First-principles data

Q: What does TM give for a 2D sheet of VSn2Se6 (R-3) (2 layers) (remark: not the ground state; doubtful)?
A: The work function is 5.69 eV.

Task: estimate the DFT-r2SCAN result for the (001) surface of CaNi4Sn6 (I-42m) (4.7 Å film).
Answer: work function 4.32 eV

Q: What does DFT-PBEsol give for the (100) surface of W2B3 (Imm2) (9.1 Å film)?
A: The work function is 5.14 eV.

Task: estimate the DFT-HSE06 result for a (010)-oriented TiAlNb2C4 surface (C2/m) (6.2 Å film).
Answer: work function 3.77 eV

Task: estimate the DFT-HSE06 result for a (11-20)-oriented Zr3NbAl2C2 surface (P3m1) (4.8 Å film).
Answer: work function 3.52 eV

Task: estimate the DFT-PBEsol result for a (10-10)-oriented KPbBi surface (P6_3mc) (16.1 Å film).
Answer: work function 3.46 eV

Task: estimate the DFT-PBEsol result for a (001)-oriented YScIr surface (Pnma) (8.6 Å film).
Answer: work function 3.05 eV

Task: estimate the DFT-PBEsol result for the (0001) surface of Pt4Ag (R-3m) (11.6 Å film).
Answer: work function 5.92 eV

Task: estimate the r²SCAN+rVV10 result for a (100)-oriented TiV3 surface (P4/nmm) (7.5 Å film).
Answer: work function 3.61 eV

Q: What does DFT-HSE06 give for the (100) surface of SrMnSi (P4/nmm) (3.9 Å film) (remark: doubtful)?
A: The work function is 3.36 eV.

Task: estimate the DFT-r2SCAN result for a (001)-oriented Ti2NbPd8 surface (C2/m) (18.0 Å film).
Answer: work function 4.01 eV

Task: estimate the HSE12 result for a (010)-oriented La2AgCu surface (Pmn2_1) (22.4 Å film).
Answer: work function 2.42 eV